First-principles data

r2SCANh gives monoclinic Ba3C2N6 (space group C2/m) a site magnetic moment (max.) of 0.26 μB, a magnetization of 0.00 T and an energy of the lowest non-ferromagnetic order relative to the ferromagnetic state of -256 meV per magnetic atom. r2SCAN+rVV10 gives orthorhombic I3RbYb (space group Pnma) a modulus of rigidity (G) of 9 GPa and an elastic modulus (E) of 23 GPa. r2SCAN meta-GGA predicts that tetragonal Ba2Cl2Cu3O4 (space group I4/mmm) has a modulus of rigidity (G) of 26 GPa and an elastic modulus (E) of 69 GPa. DFT (PBE) predicts that hexagonal Ca2ILa3Pb3 (space group P63/mcm) has an E_f of -0.8 eV/atom. r2SCAN+rVV10 predicts that hexagonal CaP (calcium monophosphide) (space group P-62m) has an E_f of -1.3 eV/atom. HSE06 hybrid DFT predicts that LuMn5Te8 (space group P3m1) has a calculated E_gap of 0.3 eV. r2SCAN meta-GGA predicts that CuSi4P3 (space group Amm2) has a cell volume per atom of 18 A^3/atom. r2SCAN+rVV10 gives monoclinic Fe2S4V (space group Pc) a maximal altermagnetic spin-splitting energy of 0.26 eV, a mean altermagnetic spin-splitting energy ⟨ΔE⟩ of 0.039 eV and an altermagnetic (AM) stabilisation energy ΔE = min(E_non-AM) − min(E_AM) of 14.3 meV per magnetic atom. r2SCAN meta-GGA predicts that 6H-rubidium magnesium hydride has an E_f of -0.3 eV/atom. r2SCAN meta-GGA gives monoclinic BiPd4Sn7 (space group C2/c) a ρ_calc of 9.06 g/cm^3, an E_compound − E_competing phases of 47 meV/atom, an atomization energy per atom of 3.75 eV/atom and a N(E_F) of 0.33 per eV per atom. HSE06 hybrid DFT gives trigonal LuO6Se2Tl (space group P-3m1) a calculated minimum direct band gap of 5.02 eV. r2SCAN meta-GGA predicts that Fe3ZrF13 (space group R-3m) has a site magnetic moment (max.) of 4.00 μB, a magnetization of 0.00 T and an energy of the lowest non-ferromagnetic order relative to the ferromagnetic state of -130 meV per magnetic atom. RPBE against the same mixture gives CuNiO2 (space group P3121) (compare: mixture) a RPBE formation energy with respect to the mixture of competing phases of 51 meV/atom. r2SCAN+rVV10 gives orthorhombic Sn2(PO4)Cl (stannous chlorophosphate) (space group Ama2) a modulus of rigidity (G) of 23 GPa and an elastic modulus (E) of 57 GPa. r2SCAN+rVV10 predicts that trigonal Pd2Se3Tl (space group P-3m1) has a ρ_calc of 8.04 g/cm^3, an E_compound − E_competing phases of -59 meV/atom and an atomization energy per atom of 3.67 eV/atom. r2SCAN meta-GGA predicts that quadruple perovskite Al4Mn3O12Y has a ρ_calc of 5.00 g/cm^3, an E_compound − E_competing phases of 5 meV/atom and an atomization energy per atom of 6.05 eV/atom.